Simulation summary

crystal & symmetry & functional & remark & ΔE$_f$ [eV/atom] \\
\hline
SrRh$_2$SiGe & Cm & PET-MAD-S 1.6 (machine-learned potential) & - & -0.9 \\
PbHgTe2 & C2 & MACE-MPA-0 (machine-learned potential) & - & -0.2 \\
HfNbSe$_2$Te$_2$ & Cm & HSE06+D3(BJ) & - & -0.9 \\
BaMg$_6$Ag$_2$Au$_2$ & Amm2 & DFT-r2SCAN & - & -0.4 \\
ZrRh6Al & P4/mmm & DFT-r2SCAN & - & -0.6 \\
In4GaAs4Bi & R3m & rSCAN & doubtful: it includes the strain energy of another functional's geometry & -0.3 \\
C$_2$N$_2$O$_6$S$_2$ & C2/c & r2SCAN+D3(BJ) & - & -0.7 \\
Ag3Bi2Ce & P-3m1, No. 164 & DFT-PBEsol & - & -0.2 \\